First-principles data

| formula | space group | functional | remark | result |
|---|---|---|---|---|
| orthorhombic Ge1 Ir1 | Pnma | optB86b-vdW | doubtful | real part of the complex refractive index at 589 nm 3.399 |
| cubic C1 Zn2 | Fm$\bar{3}$m | DFT-PBEsol | doubtful: two programs disagree under PBEsol | real part of the complex refractive index at 589 nm 3.959 |
| hexagonal Cu3 Sn1 | P6$_{3}$/mmc | DFT-PBEsol | doubtful: two programs disagree under PBEsol | real part of the complex refractive index at 589 nm 2.741; imaginary part of the refractive index at 589 nm 4.234 |
| tetragonal Co1 Ta2 | I4/mcm | DFT-PBEsol | doubtful: two programs disagree under PBEsol | real part of the complex refractive index at 589 nm 3.728; imaginary part of the refractive index at 589 nm 3.996; imaginary part of the refractive index at 193 nm 2.751 |